DFT results

At the r²SCAN+rVV10 level, Tl3SeCl (C2/m) shows a hole mass (harmonic mean over directions) of 0.418 m_e.
According to GGA-PBEsol, ZnLiAgTe2 (P3m1, no. 156) has a hole mass (harmonic mean over directions) of 0.280 m_e.
At the r²SCAN level, InScRb2Br6 (R-3, no. 148) (remark: doubtful) shows a hole mass (harmonic mean over directions) of 0.904 m_e.
According to GGA-PBEsol, MgAgSbO4 (I-4, no. 82) (remark: doubtful) has a hole mass (harmonic mean over directions) of 4.402 m_e.
At the GGA-PBEsol level, ordered Mg0.4Zn0.4Cd0.2O (Cm, no. 8) shows a hole mass (harmonic mean over directions) of 1.269 m_e, a shear modulus (Hill average) of 35.98 GPa, a Young's modulus (Hill average) of 98.44 GPa, a highest zone-centre vibration of the computed cell of 569.5 cm⁻¹, an energy of mixing from Mg2Zn3O5 and Mg2Cd3O5 in the Imm2 structure of 3.669 meV/atom and a Poisson's ratio (Hill average) of 0.368.
At the optPBE-vdW level, InScCs2Br6 (R-3, no. 148) (remark: doubtful) shows a hole mass (harmonic mean over directions) of 0.733 m_e.
According to r²SCAN, MgBa4Te5 (R-3m, no. 166) has a hole mass (harmonic mean over directions) of 0.530 m_e.
According to rev-vdW-DF2, AuBS2 (I-42d, no. 122) has a hole mass (harmonic mean over directions) of 0.646 m_e.
According to r²SCAN, InAl3P2Sb2 (P-4m2) has a hole mass (harmonic mean over directions) of 0.235 m_e.
According to LDA, Ca3SbIBr2 (P4/mmm, no. 123) has a hole mass (harmonic mean over directions) of 0.290 m_e.
According to r²SCAN, Cd2CaCs2Te4 (C2/m, no. 12) has a hole mass (harmonic mean over directions) of 0.603 m_e.
At the HSE06 level, Ga2Mg2O5 (R3m, no. 160) (remark: doubtful) shows a hole mass (harmonic mean over directions) of 2.440 m_e.
At the rVV10 level, ordered Sc0.25Ga0.5Al0.25N (Pmm2, no. 25) (remark: doubtful) shows a hole mass (harmonic mean over directions) of 1.410 m_e.
At the r²SCAN-L level, ZnNa2SiS2Se2 (Fmm2, no. 42) (remark: doubtful) shows a hole mass (harmonic mean over directions) of 0.967 m_e.
According to r²SCAN, BiBaPO6 (P312, no. 149) (remark: doubtful) has a hole mass (harmonic mean over directions) of 5.011 m_e.
At the GGA-PBEsol level, Ga2HgSeTe3 (P1, no. 1) shows a hole mass (harmonic mean over directions) of 0.161 m_e, a shear modulus (Hill average) of 17.95 GPa, a Young's modulus (Hill average) of 45.30 GPa, a Poisson's ratio (Hill average) of 0.262 and a longitudinal speed of sound in a polycrystal of 2.956 km/s.
At the GLLB-SC level, PbMgSSe (P-6m2, no. 187) shows a hole mass (harmonic mean over directions) of 0.390 m_e.
At the r²SCAN level, Al2Na2P2S (C2/m, no. 12) (remark: doubtful) shows a hole mass (harmonic mean over directions) of 0.500 m_e.
According to r²SCAN, Gd3GaO6 (R3) (remark: doubtful) has a hole mass (harmonic mean over directions) of 3.050 m_e.
At the mBJ level, Sc2Te3 (R-3c, no. 167) shows a hole mass (harmonic mean over directions) of 0.218 m_e.
According to TASK, SnCdAg2Se2Te2 (Fmm2, no. 42) has a hole mass (harmonic mean over directions) of 0.197 m_e.
At the rVV10 level, C4Te6 (P21/c, no. 14) (remark: doubtful: it relaxed to a cell whose proportions differ from the given one's by over 8%) shows a hole mass (harmonic mean over directions) of 0.691 m_e.
According to mBEEF, BeMgSe2 (Cm, no. 8) has a hole mass (harmonic mean over directions) of 0.561 m_e.
At the MN15-L level, Mg3BN3 (P4/mmm, no. 123) (remark: doubtful) shows a hole mass (harmonic mean over directions) of 0.887 m_e.